Calculated properties

## adlayer of SiF on the Si-terminated (10-12) surface of NbSi2, 1.53 nm² cell
r2SCAN+rVV10//rev-vdW-DF2 results
remark: not checked against measurements; the surface itself rearranges; at best metastable in rev-vdW-DF2; lies above a mixture of thinner and denser layers in rev-vdW-DF2
ΔEf per adsorbate at θ = 12.4 nm⁻² (ref. HF(g), SiH4(g), H2(g)): -1.25 eV

## Co(0001) with an adlayer of Cl atoms, 0.85 nm² cell
RPBE//rev-vdW-DF2 results
remark: not checked against measurements
average formation energy per adsorbate at a coverage of 9.4 nm⁻², relative to gas-phase Cl2: -1.51 eV
average formation energy per adsorbate at a coverage of 10.6 nm⁻², relative to gas-phase Cl2: -1.30 eV
average formation energy per adsorbate at a coverage of 14.1 nm⁻², relative to gas-phase Cl2: -0.53 eV

## CH3O-covered Al-terminated γ-TiAl(110), 1.37 nm² cell
RPBE//rev-vdW-DF2 results
remark: not checked against measurements; the surface itself rearranges; may be far too high, as forms that rebuild the surface were set aside
ΔEf per adsorbate at θ = 12.4 nm⁻² (ref. CH4(g), H2O(g), H2(g)): 1.24 eV

## adsorbed layer of O atoms on Co/Si-terminated CoSi2(110), 1.21 nm² cell
r2SCAN+rVV10//rev-vdW-DF2 results
remark: not checked against measurements; the surface itself rearranges; lies above a mixture of thinner and denser layers in rev-vdW-DF2; may be too high, as it was run without spin
average formation energy per adsorbate at a coverage of 7.4 nm⁻², relative to gas-phase O2: -3.81 eV
average formation energy per adsorbate at a coverage of 12.4 nm⁻², relative to gas-phase O2: -3.65 eV